First-principles data

* A-Nd₂O₃: r²SCAN hole polaron effective mass 3.9 m_e
* RuP₃ in P1̄, no. 2: r²SCAN hole polaron effective mass 1.5 m_e